With HSE06, we obtain for monoclinic Ag2HgSiOTe3 (Cm, monoclinic) a calculated band gap of 1.07 eV.